Calculated properties

bare W(110) as against amorphous SiO₂ with 4.1 × 10¹⁴ OH/cm², initial uptake of HfCl4 after the inhibitor hexafluoroacetylacetone (enol) (100 Pa; a full layer wherever it stays), precursor supplied at 10 Pa | transition-state theory on r²SCAN+rVV10 (no better than guessing on published processes) (remark: this method missed its lab check on sticking probabilities; first steps on ideal surfaces, not a film's selectivity; one patch of a glass that a learned potential made; the limits are for a further step that takes 1 s or no time; the slab has a lower form; this approach missed its lab check on selectivity; uptake on W(110) is rough) | lower limit of log10 of the uptake rate on W(110) over that on SiO2 (250 °C) -2.5 | lower limit of log10 of the uptake rate on W(110) over that on SiO2 (350 °C) -4.9 | upper limit of log10 of the uptake rate on W(110) over that on SiO2 (250 °C) 0.0 | upper limit of log10 of the uptake rate on W(110) over that on SiO2 (350 °C) 0.0